{"formula": "Na2ZnGeTe4", "sg": "I-4", "xc": "PBEsol+D3(BJ)", "me* [m0]": 1.17}
{"formula": "V2BC", "sg": "Amm2", "xc": "r²SCAN", "lattice parameter a [angstrom]": 2.867, "cell parameter along the b axis [angstrom]": 3.041, "c-axis lattice parameter [angstrom]": 7.849, "mass density [g/cm3]": 6.052, "⟨dNN⟩ [angstrom]": 1.959}
{"formula": "ZnSr2AsSb", "sg": "P21/m", "xc": "HSE", "mass density [g/cm3]": 4.606, "⟨dNN⟩ [angstrom]": 2.696, "lattice parameter a [angstrom]": 7.766, "cell parameter along the b axis [angstrom]": 4.473, "c-axis lattice parameter [angstrom]": 9.493, "β (conventional cell) [°]": 107.0}
{"formula": "MnCa2O3", "sg": "P-3m1", "xc": "rigid-ion Morse (force field)", "cell volume per atom [A^3/atom]": 12.7}
{"formula": "HfZnNi", "sg": "I4mm", "xc": "GGA-PBEsol", "B0 [GPa]": 148}
{"formula": "Al2CuIr", "sg": "Cmme", "xc": "MS1", "remark": "doubtful: it includes the strain energy of another functional's geometry", "E_form [eV per atom]": -0.72}
{"formula": "Cd2SrRb2S4", "sg": "C2/m", "xc": "PET-OMAD-S (machine-learned potential)", "lowest Γ-point phonon frequency excluding acoustic modes (imaginary reported as negative) [cm⁻¹]": 43.79}
{"formula": "BiSAt", "sg": "P21/m", "xc": "HSE06+D3(BJ)", "E_form [eV per atom]": -0.55}
{"formula": "Ti2NbMo5", "sg": "C2/m", "xc": "r²SCAN", "electron-phonon resistivity at 300 K [μΩ cm]": 14.1}
{"formula": "Pb2NaKBr6", "sg": "R3", "xc": "PET-OMat-S+D3(BJ) (machine-learned potential)", "cell volume per atom [A^3/atom]": 35.4}
{"formula": "Ge2Si", "sg": "I41/amd", "case": "+2% (110) biaxial strain", "xc": "LDA", "strain energy [meV atom⁻¹]": 7.581, "mean biaxial stress (tension positive) [GPa]": 2.776}
{"formula": "Bi3YO4Se2", "sg": "Amm2", "xc": "GGA-PBEsol", "cell volume per atom [A^3/atom]": 17.9}
{"formula": "TaAuAl", "sg": "I4mm", "xc": "r2SCAN-L", "E_form [eV per atom]": -0.19}
{"formula": "3R-WS2", "case": "uniaxial strain ∥ [1-100]: -0.8%", "xc": "rVV10", "lowest Γ-point phonon frequency excluding acoustic modes (imaginary reported as negative) [cm⁻¹]": 280.5}
{"formula": "TaScO4", "sg": "C2/m", "xc": "MACE-MPA-0 (machine-learned potential)", "lowest Γ-point phonon frequency excluding acoustic modes (imaginary reported as negative) [cm⁻¹]": 65.07}
{"formula": "Al4GaP5", "sg": "I-4m2", "xc": "GFN1-xTB (tight binding)", "VRH shear modulus G [GPa]": 37.41, "E_Hill [GPa]": 94.60, "single-crystal elastic constant C11 [GPa]": 124.2, "single-crystal elastic constant C12 [GPa]": 27.08, "single-crystal elastic constant C13 [GPa]": 49.99, "single-crystal elastic constant C33 [GPa]": 99.96}
{"formula": "Pd2AgSn", "sg": "P4/mmm", "xc": "vdW-DF3-opt2", "E_form [eV per atom]": -0.30}
{"formula": "GaInPAs", "sg": "P2221", "xc": "HSE", "calculated energy band gap [eV]": 1.14}
{"formula": "W2O2I3Br5", "sg": "P1", "xc": "rVV10", "maximum zone-centre vibrational frequency of the computational cell [cm⁻¹]": 812.2}
{"formula": "CaSrSb2As2", "sg": "Pm", "xc": "MACE-MPA-0 (machine-learned potential)", "cell volume per atom [A^3/atom]": 27.7}
{"formula": "PdB", "sg": "P-3m1", "xc": "PET-OMAD-S (machine-learned potential)", "lowest Γ-point phonon frequency excluding acoustic modes (imaginary reported as negative) [cm⁻¹]": 109.5}
{"formula": "HfAuAl", "sg": "F-43m", "case": "+0.5% biaxial strain in the (001) plane", "xc": "WC", "calculated energy band gap [eV]": 0.61}
{"formula": "BaSr2Sc3Sn3H3", "sg": "R32", "xc": "MACE-MPA-0 (machine-learned potential)", "remark": "without LO-TO splitting", "highest optical phonon frequency at Γ [cm⁻¹]": 948}
{"formula": "Ti2CAs", "sg": "R-3m", "xc": "GGA-PBEsol", "lowest Γ-point phonon frequency excluding acoustic modes (imaginary reported as negative) [cm⁻¹]": 169.7, "phonon-limited in-plane resistivity ρab at 300 K [μΩ cm]": 52.21, "300 K lattice-scattering resistivity along c [μΩ cm]": 142.9, "electron-phonon coupling parameter": 1.303, "conduction-electron mean free path at 300 K [nm]": 1.570}